First-principles data

Compound, Space group, System, Functional, Remark, Result
4H-SiC, -, "tin substitutional on silicon, 4H polytype, hexagonal (h) Si site, neutral, 1e20 defects/cm³, averaged over directions", HSE06 (partly with r²SCAN force constants) + T-matrix and Boltzmann transport, "the same calculation in r2SCAN missed its lab check; from a small supercell, whose images affect the defect strongly", "lattice thermal conductivity suppression (1 − κL/κL,0) at 300 K 63 %; increase in thermal resistivity at 300 K 3.6 m K/kW"
non-crystalline SiO2 with 4.1 surface OH groups per square nanometer, -, "reaction O-H* + HfCp2Me2 → O-Hf(C5H5)2Me* + CH4 (HfCp2Me2 = bis(cyclopentadienyl)dimethylhafnium) at a full inhibitor layer of bis(dimethylamino)dimethylsilane (bound by SiMe2(NMe2)2 + H* → SiC4H12N* + C2H7N; 2.1 per nm²), less one molecule per cell,, 1.45 nm² cell", optB88-vdW//r²SCAN+rVV10, not checked against measurements; one patch of a glass that a learned potential made; the reference layer relaxed to a lower form; the slab has a lower form, "ETS relative to the separated reactants -0.27 eV; ETS − EIS, with the adsorbed state as initial state (IS) 0.83 eV; ΔETS, inhibited minus uninhibited surface, each at its best site 0.78 eV; energy of the adsorbed products relative to the separated reactants -2.50 eV; reaction energy to the fully separated products, referenced to the separated reactants -2.31 eV"
extra Sn atom in OSG (SiCOH) in which one quarter of the bridges are CH2, -, mean over cells' lowest sites, HSE06 on r²SCAN geometries, not checked against measurements; the glass is a bond-switching model, (2+/1+) thermodynamic transition level above the valence band edge 1.90 eV; (1+/0) thermodynamic transition level above the valence band edge 2.68 eV
CH3C(O)2CHC(CH3)O adsorbed on Mo(110), -, -, RPBE//rev-vdW-DF2, the same calculation in rev-vdW-DF2 missed its lab check, "ΔEf (vs. CH4(g), H2O(g), H2(g)) 4.84 eV"
gas-phase dissociative ionization e⁻ + Ta(O)Me → TaO⁺ + CH3 + 2 e⁻, -, -, CCSD(T)//ωB97X-D3(BJ), not checked against measurements, 0 K thermochemical limit for the reaction 10.48 eV
elementary step Mo(HCl)N* → MoN* + HCl* on the Mo/N termination of β-Mo2N(001), -, -, harmonic transition-state theory on rev-vdW-DF2, this method missed its lab check on barriers, "200 °C forward rate constant, log10(k/s⁻¹) 8.9; 300 °C forward rate constant, log10(k/s⁻¹) 9.5; 400 °C forward rate constant, log10(k/s⁻¹) 10.0; log10 kb (s⁻¹ per site, unit coverages) at 300 °C 11.3"
gas-phase dissociative electron attachment e⁻ + GeCl4(NHMe2) → GeCl3(NHMe2)⁻ (as loosely held pieces) + Cl, -, -, r²SCAN-D4//ωB97X-D3(BJ), not checked against measurements, 0 K thermochemical limit for the reaction -0.01 eV
decomposition of surface-bound CH3N(CH)CH3 to surface-bound CH3N(CH)CH2 and hydrogen adatom on Ir(111), -, -, harmonic transition-state theory on optB88-vdW//rev-vdW-DF2, the same calculation in rev-vdW-DF2 missed its lab check on barriers, "200 °C forward rate constant, log10(k/s⁻¹) 4.0; 300 °C forward rate constant, log10(k/s⁻¹) 5.6; 400 °C forward rate constant, log10(k/s⁻¹) 6.7; log10 kb (s⁻¹ per site, unit coverages) at 300 °C 4.1"
gaseous Bi(vinyl)2, -, name: divinylbismuth, PBE0-D3(BJ)//ωB97X-D3(BJ), not checked against measurements, ionization energy without geometry relaxation 6.98 eV; IP_ad 6.98 eV; electron affinity (vertical) 1.12 eV; AEA 1.25 eV; anion VDE 1.23 eV
"one Ti atom on free-standing pristine graphene, at 2% biaxial tension", -, -, RPBE on r²SCAN+rVV10 geometries, the same calculation in r2SCAN+rVV10 missed its lab check, "adsorption energy at the most stable site, relative to the isolated atom (positive = bound) 1.35 eV; transition-state energy relative to the isolated atom, for passage through the sheet 4.76 eV"
amorphous InGaZnO4 (cooled at 270 K/ps), -, "H atom (of a hydroxyl; nearest O at 0.975 and 2.48 Å; its O has Ga at 1.93 Å (which has 4 O), In at 2.35 Å (6 O)) at interstitial H (charge +1; as a hydroxyl; nearest metals Ga at 2.4 Å, In at 2.6 Å, In at 2.8 Å, Zn at 2.9 Å and Ga at 3.1 Å)", LAK on r²SCAN geometries, "such values missed their lab check, which had only other elements; a learned potential made the glass", C_Q(²H) 0.274 MHz; η (EFG) 0.02
dissociation of adsorbed SiICH2CHCH2 into adsorbed SiCH2CHCH2 and an adsorbed I atom on Si-terminated MnP-type RhSi(011) (axes b < a < c), -, -, optB88-vdW//rev-vdW-DF2, not checked against measurements, ΔrE for separately adsorbed species -0.01 eV
"hydroxylated wurtzite ZnO(10-10), with 3.0 terminal OH, 3.0 bridging OH and 3.0 H2O per nm²", -, "reaction O-H* + TiCl4 → O-TiCl3* + HCl (first ligand exchange), 1.34 nm² cell", HSE06-D3(BJ)//r²SCAN+rVV10, r2SCAN+rVV10 missed its lab check on barriers; a lower path may exist; other bonds change too, "surface reaction barrier from the adsorbed reactant, E_act 0.94 eV; ETS relative to separated reactants -0.75 eV; barrier for the back reaction of the adsorbed products 0.80 eV; overall kinetic barrier for reaction and desorption (largest cumulative climb between any state and a later one) 0.94 eV"
polar orthorhombic (Pca21) ZrO2 with Lu on 6.25% of the cation sites and Nb on 6.25% of the cation sites, -, "stress-free, one quasi-random Zr28Lu2Nb2O64 cell, lowest unconstrained path found for polarization reversal in 32 formula units", HSE06 on r²SCAN+rVV10 geometries, -, theoretical band-gap energy (at the transition state) 4.9 eV
p(2×2) buckled-dimer reconstruction of clean Si(100), -, "band of the N-C stretch of CH2 bonded to C and N (mixed with the rock of CH3 bonded to C; the lower in wavenumber of 2 such; 2 modes per cell) at the reacting site after the step Hf(NEtMe)4 → Hf(NEtMe)3* + NEtMe*, 1.2 nm² cell", rev-vdW-DF2, the product may have lower forms, mean bond length ⟨r⟩ of the stretching bonds 1.484 Å
Fe, Im-3m, "cleavage through a sheet of Sn on Fe sites in the (110) plane, 4.55 Sn per nm² or 1 per 4 primitive cells of the plane, neutral cell, cut between atomic planes 1.97 Å apart", DFT-PBEsol, -, rigid decohesion energy at an opening of 2.2 Å 4.344 J/m^2; unrelaxed W_sep at large separation 4.716 J/m^2